Q: What does PBE+D3(BJ) give for a nanosheet of InScS3 (lattice fixed to that of BiScS3)?
A: The average nearest-neighbor distance is 2.517 Å, the out-of-plane distance between the outermost atoms is 6.301 Å and the average In-site bond length (3 nearest neighbors) is 2.585 Å.

Q: What does DFT (PBE) give for Fe6ZnSi in P2/m (+0.8% uniaxial strain along [100])?
A: The lattice constant a is 2.538 Å, the lattice parameter b is 7.725 Å, the lattice constant c is 4.971 Å, the density ρ is 7.506 g/cm^3, the average nearest-neighbor distance is 2.437 Å and the shortest center-to-vertex distance in the Zn coordination polyhedron is 2.469 Å.

Q: What does DFT-LDA give for VSnS4 in C2/m, monoclinic?
A: The volume per atom is 18.6 Å3/atom.

Task: estimate the r2SCAN meta-GGA result for ZnN4H8Br2 in C2/m, monoclinic (biaxial ε_∥ = -1%, (001) plane).
Answer: effective mass of electrons 0.59 m0

Q: What does DFT (PBEsol) give for Ba2ScTaO6 in Pmm2 (-2% biaxial strain in the (010) plane) (remark: without LO-TO splitting)?
A: The highest optical phonon frequency at Γ is 723 cm^-1.

Experiment gives Li (Im-3m) a bulk modulus of 11.8 GPa (298 K, isothermal).
Q: What does DFT (PBE) give for Li in Im-3m, cubic?
A: The incompressibility is 14 GPa.

Q: What does DFT (PBE) give for WCrGe2Si2 in Amm2 (remark: doubtful)?
A: The DOS within ~0.2 eV of E_F is 0.173 states/eV per atom.

Q: What does r2SCAN meta-GGA give for La-123 (Ba2LaCu3O7) (biaxial ε_∥ = +3%, (001) plane)?
A: The maximum first-shell bond length around barium is 2.943 Å and the strain perpendicular to the (001) plane is -2.221 %.

Task: estimate the PET-OMat-S (machine-learned potential) result for CuBe4P3 in P-6m2, hexagonal (1 GPa).
Answer: volume per atom 12.7 Å3/atom

Task: estimate the HSE06 hybrid DFT result for CsLaCl4 in R-3m, rhombohedral.
Answer: computed E_g 6.08 eV

Q: What does r2SCAN meta-GGA give for NbP in P-6m2 (remark: doubtful: it includes the strain energy of another functional's geometry)?
A: The total energy with respect to the I41md structure is 7.95 meV/atom.

Q: What does DFT-LDA give for CrO3 in Ama2, orthorhombic (uniaxial strain ∥ [100]: +3%, transverse dimensions constant) (remark: doubtful)?
A: The effective mass of electrons is 4.44 m0.

Q: What does MACE-MPA-0+D3(BJ) (machine-learned potential) give for MgCd2BeTe4 in Cm?
A: The formation energy per atom is -0.40 eV atom⁻¹.

Q: What does PBEsol+D3(BJ) give for a sheet of Ga4TeSeS2 (remark: doubtful)?
A: The valence band maximum below the vacuum level is 5.31 eV.

Q: What does DFT (PBEsol) give for Mn3GaN in Pm-3m (spins alternating (111) planes)?
A: The net magnetic moment μ is 0.00 μB per atom.

Q: What does DFT (PBEsol) give for CoCu in P-6m2, hexagonal (biaxial ε_∥ = +0.75%, (10-10) plane)?
A: The DOS within ~0.2 eV of E_F is 1.029 states/eV per atom, the mean Fermi speed is 3.115 10⁵ m/s, the spin polarization P close to the Fermi level is -65.61 %, the largest atomic spin magnetic moment is 1.575 Bohr magnetons, the strain energy is 0.881 meV/atom and the half-trace of the in-plane stress tensor (compression negative) is 2.351 GPa.